Task: estimate the PBEsol result for InFeSc2 in P4/mmm, #123.
Answer: volume 18.0 Å³ per atom